DFT-HSE06 predicts that the (100) surface of Y2Ag2Sn (space group P4/mbm) (3.8 Å film) has a theoretical band gap of 0.00 eV.
PBEsol+D3(BJ) gives a 2D sheet of Bi2S2Te (space group R-3m) (3-layer stack) a theoretical band gap of 1.27 eV.
DFT-PBEsol predicts that Cu2MnZn6 (space group C2/m) (remark: not the ground state) has a theoretical band gap of 0.00 eV.
DFT (LDA) predicts that AcHO(10-10) (space group R-3m) (6.0 Å slab) has a theoretical band gap of 1.46 eV.
r2SCANh predicts that InGa4Sb5 (space group Imm2) has a theoretical band gap of 0.61 eV.
HSE12s predicts that CoCu8(001) (space group I4/mmm) (5.3 Å slab) has a theoretical band gap of 0.00 eV.
DFT-HSE06 gives CdGeS4Tl2(100) (space group I-42m) (11.5 Å slab) a theoretical band gap of 1.77 eV.
DFT-HSE06 gives Ag3Ga2LaO6 (space group C2/m) a theoretical band gap of 2.25 eV.
OFR2 predicts that NiSn2(100) (space group Pnma) (10.1 Å slab) has a theoretical band gap of 0.00 eV.
LDA (VWN) gives KNa2Sb(110) (space group Fm-3m) (5.4 Å slab) a theoretical band gap of 0.36 eV. As measured, KNa2Sb (cubic, AlCu2Mn type, Fm-3m) has a band gap of 1.0 eV (p-type).
HISS gives Mo4V(100) (space group C2/m) (18.9 Å slab) a theoretical band gap of 0.00 eV.
HSE06+D3 gives SiTe3Y (space group P-31m) a theoretical band gap of 1.52 eV.
DFT-PBEsol gives a (001) film of Ta2Rh2In (about 8 Å thick (on the ordered crystal's own axes), with V for the outermost Ta) a theoretical band gap of 0.00 eV.
DFT-PBEsol predicts that the (010) surface of Pb5SnS6 (space group C2/m) (12.5 Å film) has a theoretical band gap of 0.72 eV.
DFT-r2SCAN predicts that Ga2La5(001) (space group C2/c) (13.0 Å slab) has a theoretical band gap of 0.00 eV.
DFT-HSE06 predicts that Hf3Sb(100) (space group I-4) (11.1 Å slab) has a theoretical band gap of 0.00 eV.